hybrid DFT (HSE06) gives AgCoSe$_{2}$ [I$\bar{4}$2d, #122] (remark: doubtful) a V/N of 24 Å^3/atom.